Calculated properties

RPBE//rev-vdW-DF2 gives NH3 adsorbed on Ir(111) precovered with 2.5 Me-amd per nm² (1.61 nm² cell, Me-amd: N,N'-dimethylacetamidinate) (remark: the same calculation in rev-vdW-DF2 missed its lab check on clean surfaces) an E_ad (negative = bound) of -0.20 eV. r2SCAN+rVV10 predicts that acetylacetone (enol) adsorbed on bare diamond(100), with symmetric dimers (2×1) (adsorbed without dissociation, 0.99/nm²) (remark: this method missed its lab check; at best metastable, as a reacted form is lower in r2SCAN+rVV10) has an energy of adsorption, negative when adsorption is favorable of -5.20 eV. optB88-vdW//rev-vdW-DF2 predicts that N2O adsorbed on Ru(0001) precovered with 1.3 cod per nm² (1.59 nm² cell, cod: 1,5-cyclooctadiene) (remark: the same calculation in rev-vdW-DF2 missed its lab check on clean surfaces) has an E_ad (negative = bound) of -1.43 eV. RPBE-D3//r2SCAN+rVV10 gives NH2 on bare TiO2 anatase (001) (adsorbed without dissociation, 0.78/nm²) (remark: not checked against measurements; the real surface's reconstruction is left out; the surface is metastable, as it has a lower form; a bond of the surface opens) an energy of adsorption, negative when adsorption is favorable of -1.56 eV.